Calculated properties

C substituting for Si, plus added H, near the SiO2/4H-SiC(11-20) interface, interface 1, 0.9 Å inside the 4H-SiC
functional: r2SCAN meta-GGA
remark: one site in one model; its depth differs with its charge; not checked against measurements
energy released on binding a free H atom, with the defect in charge state 0 both before and after: 2.29 eV

N replacing O, plus added H, near the interface of an amorphous SiO2 layer on amorphous InGaZnO4, 6.5 Å into the a-InGaZnO4 from interface 1
functional: r2SCAN meta-GGA
remark: one site in one model; includes a wider rearrangement of the stack; its depth differs with its charge; not checked against measurements
energy released on binding a free H atom, with the defect in charge state +1 both before and after: 3.53 eV